Simulation summary

## NbS2 (space group P-3m1, #164)
DFT-LDA results
electronic density of states near the Fermi level (within about 0.2 eV): 0.531 states/eV per atom
average electron speed at the Fermi level: 4.984 10⁵ m/s
arithmetic mean of the Voigt and Reuss shear moduli: 44.72 GPa
Young's modulus (Voigt–Reuss–Hill average): 106.5 GPa
single-crystal elastic constant C11: 184.9 GPa
single-crystal elastic constant C12: 35.89 GPa